Computed values

Crystal; Symmetry; System; Method; Remark; Result
wurtzite ZnO; P63mc, No. 186; Ga-for-Zn substitution, 1E20 defects/cc, defect charge +1, free-carrier scattering off; HSE06 (partly with r2SCAN force constants) + T-matrix and Boltzmann transport; "the same calculation in r2SCAN missed its lab check on dopants that give free carriers; the defect's scattering is probably a little low; the longest shear waves are probably too slow"; "average inverse relaxation time for phonon-defect scattering at 0.5 THz (force-constant change ΔK only) 0.0060 ns⁻¹; average inverse relaxation time for phonon-defect scattering at 1 THz (force-constant change ΔK only) 0.086 ns⁻¹"
wurtzite GaN; P63mc, No. 186; P-for-N substitution, neutral, defect concentration 1 × 10²⁰ cm⁻³; r2SCAN + T-matrix and Boltzmann transport; this method missed its lab check; "average inverse relaxation time for phonon-defect scattering at 1 THz (force-constant change ΔK only) 0.020 ns⁻¹; average inverse relaxation time for phonon-defect scattering at 1.5 THz (force-constant change ΔK only) 0.11 ns⁻¹; average inverse relaxation time for phonon-defect scattering at 2 THz (force-constant change ΔK only) 0.42 ns⁻¹; average inverse relaxation time for phonon-defect scattering at 3 THz (force-constant change ΔK only) 3.8 ns⁻¹; average inverse relaxation time for phonon-defect scattering at 4 THz (force-constant change ΔK only) 40 ns⁻¹; average inverse relaxation time for phonon-defect scattering at 6 THz (force-constant change ΔK only) 37 ns⁻¹"
wurtzite AlN; -; interstitial Li, 1E20 defects/cc, defect charge +1, free-carrier scattering off; r2SCAN + T-matrix and Boltzmann transport; "this method missed its lab check on dopants that give free carriers; the defect's scattering is probably a little low"; "average inverse relaxation time for phonon-defect scattering at 2 THz (force-constant change ΔK only) 0.092 ns⁻¹; average inverse relaxation time for phonon-defect scattering at 3 THz (force-constant change ΔK only) 0.49 ns⁻¹; average inverse relaxation time for phonon-defect scattering at 4 THz (force-constant change ΔK only) 1.6 ns⁻¹; average inverse relaxation time for phonon-defect scattering at 6 THz (force-constant change ΔK only) 9.9 ns⁻¹; average inverse relaxation time for phonon-defect scattering at 8 THz (force-constant change ΔK only) 61 ns⁻¹; average inverse relaxation time for phonon-defect scattering at 12 THz (force-constant change ΔK only) 61 ns⁻¹"
beta-SiC; -; I-for-C substitution, 1E20 defects/cc, defect charge +3, free-carrier scattering off; PBEsol (partly with r2SCAN force constants) + T-matrix and Boltzmann transport; "the same calculation in r2SCAN missed its lab check on dopants that give free carriers; the defect's scattering is probably a little low; from a small supercell, whose images affect the defect strongly"; "average inverse relaxation time for phonon-defect scattering at 2 THz (force-constant change ΔK only) 0.14 ns⁻¹; average inverse relaxation time for phonon-defect scattering at 3 THz (force-constant change ΔK only) 0.82 ns⁻¹; average inverse relaxation time for phonon-defect scattering at 4 THz (force-constant change ΔK only) 3.3 ns⁻¹; average inverse relaxation time for phonon-defect scattering at 6 THz (force-constant change ΔK only) 79 ns⁻¹; average inverse relaxation time for phonon-defect scattering at 8 THz (force-constant change ΔK only) 170 ns⁻¹; average inverse relaxation time for phonon-defect scattering at 12 THz (force-constant change ΔK only) 92 ns⁻¹"
zincblende AlP; -; interstitial H, 1E20 defects/cc, defect charge +1, free-carrier scattering off; r2SCAN + T-matrix and Boltzmann transport; "this method missed its lab check on dopants that give free carriers; the defect's scattering is probably a little low; rough, as an atom is too loosely held to be harmonic"; "average inverse relaxation time for phonon-defect scattering at 1 THz (force-constant change ΔK only) 9.7 ns⁻¹; average inverse relaxation time for phonon-defect scattering at 1.5 THz (force-constant change ΔK only) 350 ns⁻¹; average inverse relaxation time for phonon-defect scattering at 2 THz (force-constant change ΔK only) 350 ns⁻¹; average inverse relaxation time for phonon-defect scattering at 3 THz (force-constant change ΔK only) 64 ns⁻¹; average inverse relaxation time for phonon-defect scattering at 4 THz (force-constant change ΔK only) 76 ns⁻¹; average inverse relaxation time for phonon-defect scattering at 6 THz (force-constant change ΔK only) 53 ns⁻¹"
diamond cubic Si; Fd-3m, No. 227; substitutional Mn, 1×10^20 uncharged defects per cm³, each with 3 unpaired electrons; r2SCAN + T-matrix and Boltzmann transport; "this method missed its lab check; leaves out scattering by the defect's spin or reorientation; rough, as its electronic state depends on the k-points; sensitive to a small gap between the defect's levels"; "average inverse relaxation time for phonon-defect scattering at 1 THz (force-constant change ΔK only) 13 ns⁻¹; average inverse relaxation time for phonon-defect scattering at 1.5 THz (force-constant change ΔK only) 430 ns⁻¹; average inverse relaxation time for phonon-defect scattering at 2 THz (force-constant change ΔK only) 460 ns⁻¹; average inverse relaxation time for phonon-defect scattering at 3 THz (force-constant change ΔK only) 120 ns⁻¹; average inverse relaxation time for phonon-defect scattering at 4 THz (force-constant change ΔK only) 170 ns⁻¹; average inverse relaxation time for phonon-defect scattering at 6 THz (force-constant change ΔK only) 130 ns⁻¹"
β-Ga2O3; -; Si-for-Ga substitution, q = +1 defects at 1x10^20 cm^-3 on fourfold (tetrahedral) Ga sites, ignoring scattering from mobile carriers; HSE06 (partly with r2SCAN force constants) + T-matrix and Boltzmann transport; "the same calculation in r2SCAN missed its lab check on dopants that give free carriers; the defect's scattering is probably a little low; the longest shear waves are probably too slow"; average inverse relaxation time for phonon-defect scattering at 1 THz (force-constant change ΔK only) 0.21 ns⁻¹
zincblende GaSb; -; H-for-Sb substitution, charge state -2, off-site H (interstitial–vacancy-like), free-carrier scattering neglected, defect concentration 1×10²⁰ cm⁻³; HSE06 (partly with r2SCAN force constants) + T-matrix and Boltzmann transport; "the same calculation in r2SCAN missed its lab check on dopants that give free carriers; the defect's scattering is probably a little low; from a small supercell, whose images affect the defect strongly; rough, as an atom is too loosely held to be harmonic"; "average inverse relaxation time for phonon-defect scattering at 0.5 THz (force-constant change ΔK only) 1.1 ns⁻¹; average inverse relaxation time for phonon-defect scattering at 1 THz (force-constant change ΔK only) 200 ns⁻¹; average inverse relaxation time for phonon-defect scattering at 1.5 THz (force-constant change ΔK only) 110 ns⁻¹; average inverse relaxation time for phonon-defect scattering at 2 THz (force-constant change ΔK only) 100 ns⁻¹; average inverse relaxation time for phonon-defect scattering at 3 THz (force-constant change ΔK only) 140 ns⁻¹"
MgO; Fm-3m, No. 225; Sn-for-Mg substitution, neutral, defect concentration 1 × 10²⁰ cm⁻³; PBEsol (partly with r2SCAN force constants) + T-matrix and Boltzmann transport; the same calculation in r2SCAN missed its lab check; "average inverse relaxation time for phonon-defect scattering at 2 THz (force-constant change ΔK only) 0.32 ns⁻¹; average inverse relaxation time for phonon-defect scattering at 3 THz (force-constant change ΔK only) 1.9 ns⁻¹; average inverse relaxation time for phonon-defect scattering at 4 THz (force-constant change ΔK only) 8.4 ns⁻¹; average inverse relaxation time for phonon-defect scattering at 6 THz (force-constant change ΔK only) 130 ns⁻¹; average inverse relaxation time for phonon-defect scattering at 8 THz (force-constant change ΔK only) 130 ns⁻¹; average inverse relaxation time for phonon-defect scattering at 12 THz (force-constant change ΔK only) 170 ns⁻¹"
zincblende GaAs; F-43m, No. 216; Bi-for-Ga substitution, neutral, defect concentration 1 × 10²⁰ cm⁻³; HSE06 (partly with r2SCAN force constants) + T-matrix and Boltzmann transport; "the same calculation in r2SCAN missed its lab check; from a small supercell, whose images affect the defect strongly"; "average inverse relaxation time for phonon-defect scattering at 0.5 THz (force-constant change ΔK only) 0.19 ns⁻¹; average inverse relaxation time for phonon-defect scattering at 1 THz (force-constant change ΔK only) 5.2 ns⁻¹; average inverse relaxation time for phonon-defect scattering at 1.5 THz (force-constant change ΔK only) 180 ns⁻¹; average inverse relaxation time for phonon-defect scattering at 2 THz (force-constant change ΔK only) 89 ns⁻¹; average inverse relaxation time for phonon-defect scattering at 3 THz (force-constant change ΔK only) 46 ns⁻¹; average inverse relaxation time for phonon-defect scattering at 4 THz (force-constant change ΔK only) 4.7 ns⁻¹"
zinc-blende GeSi; F-43m; Zr on Ge's site, ordered model, neutral, Zr relaxed off the site, 1e20 defects/cm³; PBEsol (partly with r2SCAN force constants) + T-matrix and Boltzmann transport; "the same calculation in r2SCAN missed its lab check; from a small supercell, whose images affect the defect strongly; the real, disordered material conducts heat much less well"; "average inverse relaxation time for phonon-defect scattering at 0.5 THz (force-constant change ΔK only) 0.056 ns⁻¹; average inverse relaxation time for phonon-defect scattering at 1 THz (force-constant change ΔK only) 1.0 ns⁻¹; average inverse relaxation time for phonon-defect scattering at 1.5 THz (force-constant change ΔK only) 7.1 ns⁻¹; average inverse relaxation time for phonon-defect scattering at 2 THz (force-constant change ΔK only) 78 ns⁻¹; average inverse relaxation time for phonon-defect scattering at 3 THz (force-constant change ΔK only) 86 ns⁻¹; average inverse relaxation time for phonon-defect scattering at 4 THz (force-constant change ΔK only) 72 ns⁻¹"
cubic InAs; F-43m, No. 216; F-for-As substitution, neutral, off-site F, vacancy–interstitial-like, defect concentration 1×10²⁰ cm⁻³; PBEsol (partly with r2SCAN force constants) + T-matrix and Boltzmann transport; "the same calculation in r2SCAN missed its lab check; the host's gap nearly or wholly closes in this functional; rough, as an atom is too loosely held to be harmonic"; "average inverse relaxation time for phonon-defect scattering at 0.5 THz (force-constant change ΔK only) 1.4 ns⁻¹; average inverse relaxation time for phonon-defect scattering at 1 THz (force-constant change ΔK only) 55 ns⁻¹; average inverse relaxation time for phonon-defect scattering at 1.5 THz (force-constant change ΔK only) 65 ns⁻¹; average inverse relaxation time for phonon-defect scattering at 2 THz (force-constant change ΔK only) 60 ns⁻¹"
ZnInGaO4; R3m; Sb on In's site, ordered model, charge +2, no free-carrier scattering, 1e20 defects/cm³; HSE06 (partly with r2SCAN force constants) + T-matrix and Boltzmann transport; "the same calculation in r2SCAN missed its lab check on dopants that give free carriers; the defect's scattering is probably a little low; the real, disordered material conducts heat much less well"; "average inverse relaxation time for phonon-defect scattering at 0.5 THz (force-constant change ΔK only) 0.011 ns⁻¹; average inverse relaxation time for phonon-defect scattering at 1 THz (force-constant change ΔK only) 0.15 ns⁻¹; average inverse relaxation time for phonon-defect scattering at 1.5 THz (force-constant change ΔK only) 0.69 ns⁻¹; average inverse relaxation time for phonon-defect scattering at 2 THz (force-constant change ΔK only) 2.5 ns⁻¹; average inverse relaxation time for phonon-defect scattering at 3 THz (force-constant change ΔK only) 55 ns⁻¹; average inverse relaxation time for phonon-defect scattering at 4 THz (force-constant change ΔK only) 74 ns⁻¹"
zincblende InP; -; Pb-for-In substitution, 1E20 defects/cc, defect charge +1, free-carrier scattering off; PBEsol (partly with r2SCAN force constants) + T-matrix and Boltzmann transport; "the same calculation in r2SCAN missed its lab check on dopants that give free carriers; the defect's scattering is probably a little low"; "average inverse relaxation time for phonon-defect scattering at 0.5 THz (force-constant change ΔK only) 0.0029 ns⁻¹; average inverse relaxation time for phonon-defect scattering at 1 THz (force-constant change ΔK only) 0.070 ns⁻¹; average inverse relaxation time for phonon-defect scattering at 1.5 THz (force-constant change ΔK only) 1.9 ns⁻¹; average inverse relaxation time for phonon-defect scattering at 2 THz (force-constant change ΔK only) 12 ns⁻¹; average inverse relaxation time for phonon-defect scattering at 3 THz (force-constant change ΔK only) 1.4 ns⁻¹"
beta-Si3N4; P63/m; interstitial H, charge +1, no free-carrier scattering, 1e20 defects/cm³; PBEsol (partly with r2SCAN force constants) + T-matrix and Boltzmann transport; "the same calculation in r2SCAN missed its lab check on dopants that give free carriers; the defect's scattering is probably a little low; this method makes the pure crystal's conductivity far too high"; "average inverse relaxation time for phonon-defect scattering at 2 THz (force-constant change ΔK only) 0.10 ns⁻¹; average inverse relaxation time for phonon-defect scattering at 3 THz (force-constant change ΔK only) 0.62 ns⁻¹; average inverse relaxation time for phonon-defect scattering at 4 THz (force-constant change ΔK only) 1.8 ns⁻¹; average inverse relaxation time for phonon-defect scattering at 6 THz (force-constant change ΔK only) 8.3 ns⁻¹; average inverse relaxation time for phonon-defect scattering at 8 THz (force-constant change ΔK only) 21 ns⁻¹; average inverse relaxation time for phonon-defect scattering at 12 THz (force-constant change ΔK only) 49 ns⁻¹"
c-BN; -; La-for-B substitution, neutral, defect concentration 1 × 10²⁰ cm⁻³; r2SCAN + T-matrix and Boltzmann transport; this method missed its lab check; "average inverse relaxation time for phonon-defect scattering at 3 THz (force-constant change ΔK only) 0.75 ns⁻¹; average inverse relaxation time for phonon-defect scattering at 4 THz (force-constant change ΔK only) 2.6 ns⁻¹; average inverse relaxation time for phonon-defect scattering at 6 THz (force-constant change ΔK only) 17 ns⁻¹; average inverse relaxation time for phonon-defect scattering at 8 THz (force-constant change ΔK only) 81 ns⁻¹; average inverse relaxation time for phonon-defect scattering at 12 THz (force-constant change ΔK only) 280 ns⁻¹; average inverse relaxation time for phonon-defect scattering at 16 THz (force-constant change ΔK only) 170 ns⁻¹"